Simulation summary

## Ba2SnBi2 in P4/mbm, (100) surface, 16.8 Å film
PBEsol results
remark: doubtful: the reference from which the result counts may be unsound
surface energy: 0.41 J m⁻²